Calculated properties

Crystal & Space group & System & Theory & Remark & Result \\
\hline
Ge (germanium) & Fd$\bar{3}$m & Li_i at the (111) ESF, charge state +1, relative to its most stable bulk site & r2SCAN (VASP) & not checked against measurements & E$_{site}$ at d = 0.4 Å from the fault center (next to 4 Ge) -0.038 eV; E$_{site}$ at d = 1.7 Å from the fault center (next to 6 Ge) 0.452 eV; E$_{site}$ at d = 3.3 Å from the fault center (next to 6 Ge) -0.094 eV; E$_{site}$ at d = 6.2 Å from the fault center (next to 4 Ge) -0.021 eV; E$_{site}$ at d = 10.3 Å from the fault center (next to 4 Ge) 0.001 eV \\
GaAs (gallium arsenide) & F$\bar{4}$3m & silicon on a gallium site at a coherent twin boundary (CTB) on (111), polar rotation twin boundary, defect charge +1, with respect to the same defect in the bulk on the lower-energy side & r2SCAN (VASP) & not checked against measurements; uncertain by about 0.005 eV from the potential step across the fault & site energy at 1.2 Å from the fault center toward the anion face (hexagonal stacking) 0.004 eV; site energy at 2.0 Å from the fault center toward the cation face (cubic stacking) -0.017 eV; relative defect energy ΔE at a cubic (k) site 4.5 Å from the fault mid-plane towards the anion-polar face 0.000 eV; site energy at 5.3 Å from the fault center toward the cation face (cubic stacking) -0.002 eV \\
C (carbon) & Fd$\bar{3}$m & Ga substituting for C at an intrinsic stacking fault (ISF) on (111), net charge -1, measured from its energy on the bulk site & r2SCAN (VASP) & not checked against measurements & site energy ΔE in a hexagonal (ABA) stacking environment, 0.3 Å from the central plane of the planar defect -0.610 eV; site energy ΔE in a hexagonal (ABA) stacking environment, 1.8 Å from the central plane of the planar defect -0.280 eV; site energy at 2.3 Å from the fault center (cubic stacking) -0.265 eV; site energy at 3.9 Å from the fault center (cubic stacking) 0.076 eV; site energy at 10.1 Å from the fault center (cubic stacking) 0.000 eV \\
SiC & P63mc & As on C's site at the quadruple Shockley stacking fault (4,4) on (0001), 4H polytype, Zhdanov numbers counted towards the Si face, charge +1, relative to its cubic site in the bulk on the polar fault's lower-energy side & PBEsol on rescaled r2SCAN geometries (VASP) & not checked against measurements; uncertain by about 0.01 eV from the potential step across the fault & segregation energy in a hexagonally stacked layer 0.9 Å from the fault centre towards the cation face 0.135 eV; relative defect energy ΔE at a cubic (k) site 1.6 Å from the fault mid-plane towards the anion-polar face 0.172 eV; relative defect energy ΔE at a cubic (k) site 4.1 Å from the fault mid-plane towards the anion-polar face 0.113 eV \\
Ru (ruthenium) & Fm$\bar{3}$m & Mg substituting for Ru at an intrinsic stacking fault (ISF) on (111), ΔE = E(site) − E(bulk site) & PBEsol on rescaled r2SCAN geometries (VASP) & not checked against measurements; the reference site may not be converged & site energy ΔE in a hexagonal (ABA) stacking environment, 1.1 Å from the central plane of the planar defect 0.413 eV; site energy at 3.2 Å from the fault center (cubic stacking) 0.068 eV; site energy at 5.4 Å from the fault center (cubic stacking) -0.113 eV \\
InP (indium phosphide) & F$\bar{4}$3m & Cd substituting for In at an intrinsic stacking fault (ISF) on (111), charge state -1, relative to its bulk site on the lower-energy side of the polar fault & HSE06 on r2SCAN geometries (VASP) & not checked against measurements; uncertain by about 0.005 eV from the potential step across the fault & segregation energy in a hexagonally stacked layer 0.4 Å from the fault centre towards the cation face 0.020 eV; site energy at 3.0 Å from the fault center toward the anion face (hexagonal stacking) -0.001 eV \\
Si & Fd-3m & interstitial Na at the extrinsic stacking fault on (111), charge +1, relative to its lowest site in the bulk & HSE06 on r2SCAN geometries (VASP) & not checked against measurements & E$_{site}$ at d = 0.4 Å from the fault center (next to 4 Si) -0.018 eV; E$_{site}$ at d = 3.1 Å from the fault center (next to 6 Si) -0.709 eV \\
GaP (gallium phosphide) & F$\bar{4}$3m & Be substituting for Ga at the (110) antiphase boundary, after lateral translation from the ideal structure, q = -1, ΔE = E(defect at fault) − E(defect in bulk) & HSE06 on r2SCAN geometries (VASP) & not checked against measurements & E$_{seg}$ (0.9 Å from the fault midplane, coordinated by 3 P + 1 Ga) 0.298 eV; E$_{site}$ at d = 2.9 Å from the fault center (next to 4 P) 0.021 eV; E$_{site}$ at d = 4.9 Å from the fault center (next to 4 P) -0.007 eV \\